DFT results

Crystal; Symmetry; Case; Method; Theoretical direct gap Eg,dir [eV]; lab value
SnS; I4/m; (100) surface plane, 11.1 Å film; r²SCAN+rVV10; 1.614; bulk SnS (orthorhombic, Pnma): smallest direct gap 1.3 eV (bulk)